Computed values

crystal	space group	case	functional	remark	aluminum-27 nuclear quadrupole coupling eQV_zz/h [MHz]	EFG asymmetry (Vxx − Vyy)/Vzz	Voronoi spin population of the atom [electrons]	atomic s spin population ρs (PAW sphere) [electrons]	net p-electron spin within the atom's projector augmented-wave sphere [electrons]	Nd↑ − Nd↓ in the atom's PAW sphere [electrons]
θ-aluminium oxide	C2/m, no. 12	O monovacancy, charge +1, spin 1/2, on the O site with 3 Al at a mean 1.83 Å, about Cs symmetry, nucleus: Al with 5 O at 1.84 to 1.97 Å, 3.43 Å from the atom with the most spin, mean of 2 alike	hybrid DFT (HSE06)	this charge is never the stable one	8.37	0.39	0.121	0.005	0.011	0.006